vdW-DF-cx gives a neutral iodine vacancy (V_I) in ZrIBr2 in No. 63 (calculated in a cell of 32 atoms) (remark: doubtful: the cells may differ in a second way, such as a distortion that only some of them made, so their differences needn't come from the stated change) a density of states within about 0.4 eV of the Fermi energy of 0.653 states/eV per atom.

rVV10 gives indium replacing iron (In_Fe) (10-fold site) in Fe2Te in No. 164 (1 in every 16 substituted) a density of states within about 0.4 eV of the Fermi energy of 0.953 states/eV per atom, a spin polarisation near the Fermi level of -14.45 %, a total spin magnetic moment of the cell of 29.36 Bohr magnetons and a max. atomic spin moment m_s of 2.397 Bohr magnetons.